rhombohedral Pt2NiCu5 (R3m), (11-20) facet, t_film = 6.6 Å; DFT (r2SCAN); work function Φ 4.6 eV
monoclinic MgZrTa2O8 (P2), P dopant on an O site (site 2 of 4), substituted fraction x = 1/16; hybrid DFT (HSE06); length of lattice vector a 4.844 Å; lattice parameter b 5.820 Å; unit-cell edge length c 5.182 Å; mean dopant–neighbour distance over the 3 closest atoms 2.473 Å; relative change in mean atomic volume 4.773 %
rhombohedral InAsF6 (R-3), (11-20) facet, t_film = 3.8 Å; DFT (PBEsol); E_surf 0.1 J m⁻²
cubic CaF2, (311) facet, t_film = 11.5 Å; DFT (PBEsol); electron affinity 1.4 eV
tetragonal CaNiPN (P4/nmm), (100) facet, t_film = 9.0 Å; DFT (PBEsol); work function Φ 3.4 eV
monoclinic Ag3PtF7 (Cm), neutral interstitial Pt, 33-atom host supercell, chemical potentials taken from the elemental phases; MACE-MPA-0 (machine-learned potential); energy of formation 1.9 eV
monoclinic Li2CaThTe4 (P2/m), neutral Li vacancy defect (site 2 of 2), 32-atom host supercell, chemical potentials taken from the elemental phases; hybrid DFT (HSE06) (remark: doubtful: it includes the strain energy of another functional's geometry); energy of formation 3.0 eV
trigonal W2C (P-31m), Na dopant on a W site, substituted fraction x = 1/18; PET-MAD-S 1.6 (machine-learned potential); ΔE_sub 2.1 eV